Calculated properties

| formula | symmetry | case | observed | theory | remark | result |
|---|---|---|---|---|---|---|
| ordered Zr₀.₅Ti₀.₅O₂ | #119 | Bi_Ti, -1% biaxial strain in the (001) plane, 1/5 doping | - | LDA | - | total magnetic moment per cell 0.999 μB; highest spin magnetic moment among all atomic sites 0.240 μB |
| ordered MgS₀.₅Te₀.₅ | #156 | - | - | PBEsol | - | orientationally averaged electronic relative permittivity εr,∞ 5.057; orientationally averaged refractive index in the long-wavelength limit 2.249; signed birefringence (nε − nω) 0.028 |
| B1 tantalum carbide | - | (110) surface plane, film thickness 11.1 Å | - | PBEsol | - | DOS within ~0.2 eV of EF 0.378 states/eV per atom |
| TiPb2S6 | P-3m1 | In substituting for Pb, 1 in 8 | - | PBE+D3(BJ) | - | lattice parameter a 3.693 angstrom; length of lattice vector c 16.43 angstrom; average nearest-neighbor distance at the 6-coordinate dopant site 2.611 angstrom; change in average atomic volume -2.353 % |
| Hf2TiC3 | Immm | (001) surface, 9.6 Å film | - | r2SCAN | - | E_vac − EF 3.25 eV |
| ordered Ga₀.₄Al₀.₆As₀.₄Sb₀.₆ | #8 | - | - | HSE06 | - | calculated band-gap energy 1.13 eV |
| hexagonal cesium cadmium bromide | - | In_Cd, 1 out of 6 | - | PBEsol+D3 | - | total magnetic moment per cell 1 μB; highest spin magnetic moment among all atomic sites 0.368 μB |
| Sr₆GaBiO₂ | #123 | - | - | HSE06+D3(BJ)-ATM | doubtful: the step to a band edge, which was taken from another method's bands, may not hold here | calculated band-gap energy 0.00 eV |
| In | I4/mmm | Cd substituting for In, 1 in 27 | - | LDA | doubtful: it includes the strain energy of another functional's geometry | substitutional energy 0.16 eV |
| L12 PdCu3 | Pm-3m | (111) surface, 8.6 Å film | - | PW91 | doubtful: it includes the strain energy of another functional's geometry | specific surface energy 1.56 J/m2 |
| Ti₃Nb | #139 | - | Ti3Nb (phase not stated): band gap = 0 eV (a metal, no gap) | PBE | - | calculated band-gap energy 0.00 eV |
| 2H-silicon carbide | #186 | - | SiC (3C, F-43m): smallest direct gap = 6.0 eV (298 K) | HSE06@PBE | - | calculated smallest valence-to-conduction band gap at the same k-point 5.081 eV |